Computed values

crystal  space group  case  experimental value  theory  remark  conduction band minimum below the vacuum level [eV]
ordered Si0.5Ge0.5(010) slab  Imm2  H-capped slab of thickness 7.9 Å  -  HSE06@PBE  -  3.12
orthorhombic calcium hydride(010) slab  -  3.6 Å thick layer  -  r2SCAN  -  1.65
ordered Ga0.5Al0.5N(11-20) slab  P3m1  9.5 Å thick layer  -  PBE  -  3.58
TaVO5  P2_1/m  isolated sheet, 1 layer thick  -  PBE  -  6.81
Al5GaSe6  -  isolated sheet  -  PBE+D3(BJ)  doubtful  3.41
rutile TiO2  P42/mnm  (100) surface, 6.9 Å film  TiO2 (rutile, P42/mnm): electron affinity = 4 eV (single crystal, derived from Au barrier height, assuming effective mass 9 m0, Au Schottky barrier)  LDA  -  5.81
O3-LiMoO2(11-20) slab  -  5.5 Å thick layer  -  PBE  -  2.97
B3 beryllium telluride(110) slab  -  9.9 Å thick layer  -  revPBE  -  3.66